Calculated properties

We ran HSE06@PBE on a nanosheet of In3Se2S (Cm) (layer count 1) and found that its theoretical bandgap energy is 2.5 eV.
We ran PBE+D3(BJ) on a nanosheet of ordered Cd0.5Hg0.5Br2 (C2/m) (layer count 1) and found that its avg. NN distance r_NN is 2.813 angstrom, its distance between the outermost atomic planes is 3.217 angstrom, its a-axis length is 4.029 angstrom and its cell length b is 6.989 angstrom.
We ran DFT-r2SCAN on As substituting for Se (site 1 of 6) in HfZrSnSe6 (P3m1) (1 in 24) (remark: doubtful: it includes the strain energy of another functional's geometry) and found that its substitution energy is 1.8 eV.
When Ta substituting for Ti in Ti4AlSi3 (I4/mmm) (25% Ta substitution) is calculated with TPSS, the DOS near E_F (about ±0.4 eV) is 0.562 states/eV per atom.
When yttrium sesquioxide (Y2O3) (R-3c) is calculated with DFT (LDA), the a-axis length is 5.710 angstrom and the c lattice constant is 14.78 angstrom.
When the InAlPAs(11-20) surface (P3m1) (6.1 Å thick) is calculated with PBE+D3 (remark: doubtful: it includes the strain energy of another functional's geometry), the surface energy per unit area is 0.7 J m-2.
When a nanosheet of HfSeTe (P3m1) (2-layer-thick film) is calculated with r2SCAN+D3(BJ), the avg. NN distance r_NN is 2.736 angstrom, the distance between the outermost atomic planes is 9.809 angstrom and the average interlayer spacing is 6.525 angstrom.
We ran DFT-HSE06 on the Na3Cl2I(11-20) surface (P-3m1) (8.5 Å thick) and found that its theoretical lowest direct bandgap is 4.375 eV.